When rhombohedral InYNa2I6 (space group R3, No. 146) is calculated with SCAN+rVV10, the energy of formation is -1.50 eV/atom.
We ran r²SCAN on monoclinic In2AsP (space group Cm, No. 8) and found that its energy of formation is -0.37 eV/atom.
We ran OFR2 on tetragonal Al3Rh2Ti (space group P4/mmm, No. 123) and found that its energy of formation is -0.84 eV/atom.
We ran r²SCAN on trigonal Al5InP3N3 (space group P3m1, No. 156) and found that its energy of formation is -0.68 eV/atom.
When tetragonal PdPtAl2 (space group P4/mmm, No. 123) is calculated with PBEsol, the energy of formation is -0.93 eV/atom.
When rhombohedral Al7PAs6 (space group R3m, No. 160) is calculated with PBEsol, the energy of formation is -0.45 eV/atom.
When trigonal GaSiCN (space group P3m1, No. 156) is calculated with PBEsol+D3 (remark: doubtful: it includes the strain energy of another functional's geometry), the energy of formation is -0.58 eV/atom.
When tetragonal Pt2Cu5Fe (space group I4/mmm, No. 139) is calculated with rev-vdW-DF2 (remark: not the ground state; doubtful: it includes the strain energy of another functional's geometry), the energy of formation is -0.08 eV/atom.